r²SCAN gives Mg4In5Ga (#2) a mean Bader charge (Mg) of 1.43 e, a mean Bader charge (In) of -0.96 e and a mean Bader charge (Ga) of -0.93 e.
r2SCAN+U gives NaNi(SO4)2 (#12) a magnetisation of 0.081 T and a spin polarisation at Fermi level of 97 %.
r²SCAN gives Ti3NbSn2 (#65) (remark: metallic, and in good metals electrons carry most of the heat) a bulk over shear modulus of 2.29, a longitudinal sound speed of 5.25 km/s, a transverse sound speed of 2.76 km/s, a mean sound speed of 3.09 km/s, a Debye temperature of 348 K and a minimum lattice thermal conductivity of 0.86 W/(m K).
r²SCAN gives La4Ag2ZnAl (R-3m) a width of hyperbolic range of 0.00 eV and a mean interband ε2 from 800 to 2500 nm of 34.
r²SCAN gives SrMgAg2Ga (#44) a width of hyperbolic range of 0.00 eV and a mean interband ε2 from 800 to 2500 nm of 29.
r²SCAN gives HoBi(AsO4)2 (#119) an electron density of states mass of 1.0 m_e, an effective density of conduction states at 300 K of 2.6e+19 per cm³, a distance to the next conduction band of 1.58 eV, a hole mass of 0.73 m_e, a hole density of states mass of 1.7 m_e and an effective density of valence states at 300 K of 5.7e+19 per cm³.
r²SCAN predicts that LiV4Ru5 (P4/mmm) has a colour CIELAB (L*) of 84, a colour CIELAB (a*) of -1, a colour CIELAB (b*) of 0.00 and a colour CIELAB (C*) of 1.
r2SCAN+rVV10 predicts that C16H28O2S2Si4 (P-1) has a distance to the next valence band of 0.19 eV.